First-principles data

Task: estimate the RPBE on r²SCAN geometries result for Ir interstitial in a-Ni₅₀Ta₅₀ (relaxed from the largest voids, mean over sites) (remark: not checked against measurements; a learned potential made the glass).
Answer: solution energy relative to bulk Ir -0.48 eV and dissolution energy at the saddle point of the lowest-barrier hop, relative to bulk Ir 1.02 eV

Q: What does HSE06 give for vanadium (V, which isn't a vacancy) on C's site in C (Fd-3m) (in its lowest form at each charge)?
A: The (+1/0) thermodynamic transition level above the valence band edge is 1.36 eV, the ∂(ε(+1/0) − E_VBM)/∂P is 8 meV/GPa and the pressure coefficient of the energy separation from the (+1/0) level up to the CBM is -3 meV/GPa.

Task: estimate the RPBE//r²SCAN+rVV10 result for the etch step (*Ge)2(*GeH)GeF + HF(g) + NH3(g) → (*Ge)(*GeH)GeF2 + *GeH + NH3(g) (HF breaking the Ge-Ge back bond, with NH3 as the proton's relay) on H-Ge(100) surface (2×1, 1 H on each dimer atom) (1.28 nm² cell) (remark: r2SCAN+rVV10 missed its lab check on barriers; a higher saddle may lie on the way; the saddle covers only a later part of the step; the saddle covers only part of the step).
Answer: ΔE‡_rev (adsorbed products → TS) 0.58 eV

Q: What does ωB97M-V//ωB97X-D3(BJ) give for the gas-phase dissociation Sb(vinyl)⁻ → Sb + C2H3⁻ (remark: not checked against measurements)?
A: The ΔE_diss(0 K) is 2.98 eV.